PW6B95-D3(BJ)//ωB97X-D3(BJ) predicts that the exchange reaction SiF$_{4}$(g) + SiCl$_{4}$(g) → SiClF$_{3}$(g) + SiCl$_{3}$F(g) (remark: not checked against measurements) has a reaction enthalpy at 298 K of 3.7 kJ/mol.
r2SCAN-D4//ωB97X-D3(BJ) predicts that the gas-phase ligand exchange Hf(N(CH3)2)3Cp + Si2H6 → HfH(N(CH3)2)2Cp + CH3N(CH3)SiH2SiH3 (remark: not checked against measurements) has a reaction enthalpy at 298 K of 50.2 kJ/mol.
PW6B95-D3(BJ)//ωB97X-D3(BJ) gives the gas-phase ligand exchange Mo(CH2CHCH2)Cp(CO)2 + Al(C2H5)3 → Mo(C2H5)Cp(CO)2 + Al(CH2CHCH2)(C2H5)2 (remark: not checked against measurements) a reaction enthalpy at 298 K of 78.9 kJ/mol.
r2SCAN-D4//ωB97X-D3(BJ) predicts that the gas-phase protolysis GaF3 + CH3CH2OH → Ga(CH3CH2O)F2 + HF has a reaction enthalpy at 298 K of 14.8 kJ/mol.
r2SCAN-D4//ωB97X-D3(BJ) gives the gas-phase ligand exchange Pt(acac)2 + AlI3 → Pt(acac)I + Al(acac)I2 (acac: acetylacetonate) (remark: not checked against measurements) a reaction enthalpy at 298 K of -41.5 kJ/mol.
ωB97M-V//ωB97X-D3(BJ) predicts that the gas-phase protolysis MgCp2 + CH3OH → Mg(CH3O)Cp + CpH has a reaction enthalpy at 298 K of 37.8 kJ/mol, a Gibbs energy of reaction at 100 °C and 1 bar of 27.4 kJ/mol, a Gibbs energy of reaction at 200 °C and 1 bar of 25.3 kJ/mol, a Gibbs energy of reaction at 300 °C and 1 bar of 23.4 kJ/mol and a Gibbs energy of reaction at 400 °C and 1 bar of 21.6 kJ/mol.
CCSD(T)//ωB97X-D3(BJ) gives Al(CH$_{3}$CH(CH$_{3}$)O)(CH$_{3}$)$_{2}$ + PH$_{3}$ → Al(CH$_{3}$)$_{2}$(PH$_{2}$) + CH$_{3}$CH(CH$_{3}$)OH (gas phase) a reaction enthalpy at 298 K of 98.0 kJ/mol.
ωB97M-V//ωB97X-D3(BJ) predicts that the gas-phase protolysis W(CH3O)2F4 + CH3OH → W(CH3O)3F3 + HF (remark: this method missed its lab check on transition metals' reaction enthalpies) has a reaction enthalpy at 298 K of 7.8 kJ/mol, a Gibbs energy of reaction at 100 °C and 1 bar of 13.5 kJ/mol, a Gibbs energy of reaction at 200 °C and 1 bar of 15.6 kJ/mol, a Gibbs energy of reaction at 300 °C and 1 bar of 17.7 kJ/mol and a Gibbs energy of reaction at 400 °C and 1 bar of 19.7 kJ/mol.
PW6B95-D3(BJ)//ωB97X-D3(BJ) gives the gas-phase oxidative addition Ir(C2H4)Cp + Cl2 → Ir(C2H4)CpCl2 (remark: the same calculation in ωB97M-V missed its lab check on transition metals' reaction enthalpies) a reaction enthalpy at 298 K of -353.5 kJ/mol.
PBE0-D3(BJ)//ωB97X-D3(BJ) predicts that the gas-phase oxidative addition CoCl2 + N2H4 → Co(NH2)2Cl2 (remark: the same calculation in ωB97M-V missed its lab check on transition metals' reaction enthalpies; a ground state's spin is unsure) has a reaction enthalpy at 298 K of 24.4 kJ/mol.
ωB97M-V//ωB97X-D3(BJ) predicts that the gas-phase protolysis GaF3 + (CH3)3CNH2 → Ga((CH3)3CNH)F2 + HF has a reaction enthalpy at 298 K of 18.2 kJ/mol, a Gibbs energy of reaction at 100 °C and 1 bar of 22.7 kJ/mol, a Gibbs energy of reaction at 200 °C and 1 bar of 24.4 kJ/mol, a Gibbs energy of reaction at 300 °C and 1 bar of 26.2 kJ/mol and a Gibbs energy of reaction at 400 °C and 1 bar of 27.8 kJ/mol.
PBE0-D3(BJ)//ωB97X-D3(BJ) gives the gas-phase ligand transfer V(N(CH$_{3}$)$_{2}$)4 + Si$_{2}$H$_{6}$ -> VH(N(CH$_{3}$)$_{2}$)3 + CH$_{3}$N(CH$_{3}$)SiH$_{2}$SiH$_{3}$ (remark: not checked against measurements) a reaction enthalpy at 298 K of 60.1 kJ/mol.